Simulation summary

RPBE run on diffusion of the pair of substitutional Ta and a vacancy on Al sites along the Σ3 (111)[1-10] symmetric tilt grain boundary in CsCl-type IrAl (remark: not checked against measurements) finished: defect segregation energy with respect to bulk IrAl (negative = bound) = -0.28 eV
r2SCAN+rVV10 run on 3C-SiC(001)-2×1 with H on all other surface sites, reaction CH3Cl(g) → CH3* + Cl* (dissociative adsorption) at the two atoms of one dimer (bare Si and bare Si), periodic surface cell, 1.52 nm² (remark: not checked against measurements) finished: adsorption energy of the reactant before it reacts (negative values mean binding) = -0.73 eV, energy change on going from the separated reactants to the product = -4.64 eV
PBEsol on rescaled r2SCAN geometries run on TiAl₃ (I4/mmm), substrate-free layer, 3.21 nm thick, parallel to the (001) plane, D0₂₂ structure, 15 atomic layers, Al-terminated on both faces, 300 K, current along [010] (remark: not checked against measurements) finished: ballistic-limit G/W (chemical potential shift Δμ = -0.2 eV) = 20.0 G₀/nm, ballistic-limit G/W (chemical potential shift Δμ = -0.1 eV) = 17.6 G₀/nm, ballistic-limit G/W (chemical potential shift Δμ = +0.1 eV) = 15.9 G₀/nm, ballistic-limit G/W (chemical potential shift Δμ = +0.2 eV) = 15.4 G₀/nm
HSE06 on r2SCAN geometries run on amorphous In-Ga-Zn oxide (In:Ga:Zn = 1:3:6), O atom (bonded to 1 Ga and 3 Zn; 3.44 Å from the defect) at an O vacancy (charge +2; the missing O was bonded to 2 Ga and 1 Zn; nearest metals Ga at 1.8 Å, Zn at 1.9 Å, Ga at 2.7 Å, In at 3.1 Å and Zn at 3.1 Å) (remark: such values missed their lab check; a learned potential made the glass) finished: nuclear quadrupole coupling constant C_Q of ¹⁷O = -2.66 MHz